With r²SCAN, we obtain for Cr2Rh3 in I4/mmm a unit-cell edge length a of 2.650 angstrom, a unit cell dimension c of 18.27 angstrom, a ρ of 10.68 g/cm³, a mean distance to the closest neighbouring atom of 2.550 angstrom and a minimum distance between any two atoms of 2.534 angstrom.
Calculations on Pb substituting for Bi in Na2YBiTe4 in P2/m (1 in 4) with r²SCAN yield a unit-cell edge length a of 7.756 angstrom, a unit-cell parameter b of 4.444 angstrom, a unit cell dimension c of 7.950 angstrom, a doped-site bond distance d_avg, averaged over the 6 nearest neighbours of 3.187 angstrom and an atomic volume change ΔΩ/Ω0 of 0.032 %.
With r²SCAN, we obtain for a Ta substitutional on Sr (Ta_{Sr}) in rock-salt SrO (1 in 16) (remark: doubtful: the run may have ended in a false, metastable or unconverged electronic or spin state) a unit-cell edge length a of 5.104 angstrom, a doped-site bond distance d_avg, averaged over the 6 nearest neighbours of 2.145 angstrom and an atomic volume change ΔΩ/Ω0 of -3.722 %.
Calculations on a Ca substitutional on Zn (Ca_{Zn}) in ZnTe in P6422, No. 181 (1 in 12) with r²SCAN yield a unit-cell edge length a of 4.313 angstrom, a unit cell dimension c of 9.923 angstrom, a doped-site bond distance d_avg, averaged over the 4 nearest neighbours of 2.987 angstrom and an atomic volume change ΔΩ/Ω0 of 3.644 %.
With r²SCAN, we obtain for Pt3Au2Cu4 in C2/m, No. 12 a unit-cell edge length a of 8.297 angstrom, a unit-cell parameter b of 3.928 angstrom and a unit cell dimension c of 8.081 angstrom.
With r²SCAN, we obtain for a Mg substitutional on Zn (Mg_{Zn}) in Y4CuZn2Ga in R-3m, No. 166 (1 in 8) a unit-cell edge length a of 5.027 angstrom, a unit cell dimension c of 24.65 angstrom, a doped-site bond distance d_avg, averaged over the 8 nearest neighbours of 3.175 angstrom and an atomic volume change ΔΩ/Ω0 of 1.068 %.
Calculations on a P substitutional on S (P_{S}) (site 2 of 3) in Sr2ZnS3 in Pnma, No. 62 (1 in 24) with HSE yield a unit-cell edge length a of 8.489 angstrom, a unit-cell parameter b of 4.095 angstrom, a unit cell dimension c of 16.42 angstrom, a mean distance between the dopant and the closest atom of 2.367 angstrom and an atomic volume change ΔΩ/Ω0 of 0.299 %.
With r²SCAN, we obtain for a F substitutional on O (F_{O}) (site 2 of 2) in TiSn2O6 in P42/mnm, No. 136 (1 in 24) a unit-cell edge length a of 4.707 angstrom, a unit cell dimension c of 9.452 angstrom, a doped-site bond distance d_avg, averaged over the 3 nearest neighbours of 2.185 angstrom and an atomic volume change ΔΩ/Ω0 of 0.869 %.